Crystal	Case	Theory	Remark	Result
bare Si(100)-p(2×2) buckled-dimer surface	etch step COF2(g) → COF (on 2 Si) + F (on 1 Si) (COF2 breaking its C-F bond), 1.18 nm² supercell	transition-state theory on RPBE//r²SCAN+rVV10	not checked against measurements	log10 of the rate constant of crossing the barrier in s⁻¹ (from the adsorbed state, 25 °C) 5.5; log10 of the rate constant of crossing the barrier in s⁻¹ (from the adsorbed state, 250 °C) 8.5; log10 of the rate constant of crossing the barrier in s⁻¹ (from the adsorbed state, 600 °C) 10.1
β-phase Si3N4 (0001) surface functionalized with NH2 at 6.0 groups/nm² and NH at 6.0 groups/nm²	etch step (*N)2(*NH)Zr(NH2) + HF(g) → (*N)2(*NH)ZrF + NH3(g) (HF replacing NH2; Zr in place of the reacting Si atom; the site also has a dative bond to *NH), cell area 1.50 nm²	transition-state theory on r²SCAN+rVV10	this method missed its lab check on barriers; a barrierless path may exist; a higher saddle may lie on the way; the products lie above the transition state; the saddle covers only a later part of the step; the saddle may be that of another motion	log10 of the rate constant of crossing the barrier in s⁻¹ (from the start of the path, 25 °C) 8.1; log10 of the rate constant of crossing the barrier in s⁻¹ (from the start of the path, 250 °C) 10.1; log10 of the rate constant of crossing the barrier in s⁻¹ (from the start of the path, 600 °C) 11.2